Within r2SCAN+rVV10, a short-circuited Ru(0001)/Hf0.5Zr0.5O2(001)/Ru(0001) capacitor with a polar Pca2_1 film (8 cation planes thick, ordered alloy, hcp Ru strained to fit the film, abrupt single-domain model, polarization counted from cubic fluorite, planes counted from the interface that the polarization points away from) (remark: not checked against measurements; the electrode is strained by up to 5.9%) is found to have a DOS(EF) of cation plane 1 of 0.059 per eV per cation, a DOS(EF) of cation plane 2 of 0.0032 per eV per cation, a DOS(EF) of cation plane 3 of 0.00021 per eV per cation, a DOS(EF) of cation plane 4 of 1.8e-05 per eV per cation, a DOS(EF) of cation plane 5 of 5.1e-05 per eV per cation and a DOS(EF) of cation plane 6 of 0.00058 per eV per cation.